Calculated properties

ordered Hg0.5Zn0.5S0.75Se0.25 in No. 8
functional: r2SCAN
hole mass (harmonic mean over directions): 0.251 m_e

B2 Ba2 N6 Pb3 Sr1 in No. 107
functional: PBEsol
remark: doubtful: the gap is so narrow that the bands may be inverted
hole mass (harmonic mean over directions): 0.238 m_e

Ca4ZnO5 in I4
functional: r2SCAN
remark: doubtful
hole mass (harmonic mean over directions): 2.436 m_e

Be1 S1 Te2 Zn2 in No. 186
functional: r2SCAN
hole mass (harmonic mean over directions): 0.321 m_e

Ca2 Mg1 S3 in No. 71
functional: r²SCAN+D3(BJ)
hole mass (harmonic mean over directions): 0.536 m_e
median energy of the optical transitions: 7.079 eV

B3N2P in I-4m2
functional: PBEsol
remark: doubtful
hole mass (harmonic mean over directions): 0.272 m_e

ordered Li2Sn0.5Si0.5S3 in No. 1
functional: r2SCAN
remark: doubtful
hole mass (harmonic mean over directions): 1.865 m_e

Mg1 S1 Se2 Zn2 in No. 119
functional: r²SCAN-L
hole mass (harmonic mean over directions): 0.415 m_e

Al1 La2 O6 Y1 in No. 14
functional: r2SCAN
hole mass (harmonic mean over directions): 1.546 m_e
energy of mixing from LaYO3 and LaAlO3 in the Pnma structure: 67.07 meV/atom

InAlCl6 in C2
functional: PBEsol+D3
hole mass (harmonic mean over directions): 2.259 m_e

NaPSe3 in C2/m
functional: TASK
hole mass (harmonic mean over directions): 0.855 m_e

TaPtIn in F-43m
functional: r²SCAN+SOC
remark: doubtful
hole mass (harmonic mean over directions): 1.405 m_e